Computed values

compound & system & functional & remark & ε$_∞$ (mean) \\
\hline
monoclinic (P21/c) Hf0.5Zr0.5O2 with Dy on 6.25% of the cation sites and compensating vacancies on 1.56% of the O sites & stress-free, one quasi-random Hf15Zr15Dy2O63 cell & HSE06 & not checked against measurements & 4.32 \\
ZrO$_2$:Dy (Pca2₁, 12.5% cation-site substitution, 3.12% of O sites vacant for charge balance) & zero stress, one Zr$_{28}$Dy$_4$O$_{62}$ special quasirandom structure (SQS) & r2SCAN+rVV10 & not checked against measurements; a more distorted form of the stress-free polar phase is lower & 4.87 \\
tetragonal HfO$_2$:Si (P42/nmc, Si at 9.38% of cations) & zero stress, one Hf$_{29}$Si$_3$O$_{64}$ special quasirandom structure (SQS) & r2SCAN+rVV10 & not checked against measurements; the tetragonal cell is distorted, and is tetragonal only on average & 4.59 \\
In-Nb co-doped m-ZrO$_2$ (P21/c), 12.5 cat% In and 12.5 cat% Nb & zero stress, one Zr$_{24}$In$_4$Nb$_4$O$_{64}$ special quasirandom structure (SQS) & HSE06 & not checked against measurements & 4.60 \\
tetragonal HfO$_2$:Ge (P42/nmc, Ge at 18.8% of cations) & zero stress, one Hf$_{26}$Ge$_6$O$_{64}$ special quasirandom structure (SQS) & HSE06 & not checked against measurements; the tetragonal cell is distorted, and is tetragonal only on average & 4.27 \\
tetragonal (P42/nmc) ZrO2 with Fe on 6.25% of the cation sites and compensating vacancies on 1.56% of the O sites & stress-free, one quasi-random Zr30Fe2O63 cell & HSE06 & not checked against measurements; the cell is held, and may deform if free & 4.74 \\
tetragonal HfO$_2$ (P42/nmc) whose O sites are 1.56% vacant, uncompensated & in-plane lattice fixed to that of the (001)-oriented polar phase under -2% biaxial strain, own lowest-energy orientation, Hf$_{32}$O$_{63}$ supercell & r2SCAN & not checked against measurements & 4.89 \\
polar orthorhombic (Pca21) ZrO2 with Y on 6.25% of the cation sites, Gd on 6.25% of the cation sites and compensating vacancies on 3.12% of the O sites & stress-free, one quasi-random Zr28Y2Gd2O62 cell & PBEsol & not checked against measurements; a more distorted form of the stress-free polar phase is lower & 5.30 \\